Simulation summary

[PBEsol] AlN in P63mc, ordered alloy with arsenic at a site fraction x = 1/8 on the nitrogen sublattice, WZ structure, P3m1 Al8N7As cell, charge state q = 0, tension ∥ [0001], other σij = 0 (remark: not checked against measurements; earlier instabilities weren't tested; the crystal gives way abruptly): ideal tensile strength (first peak of the true stress) = 27.2 GPa, engineering tensile strain at the peak stress = 12.2 %
[RPBE] Mo in Im-3m, under uniaxial tension along [210], all other stress components relaxed (remark: the same calculation in r2SCAN missed its lab check): ideal tensile strength (first peak of the true stress) = 23.8 GPa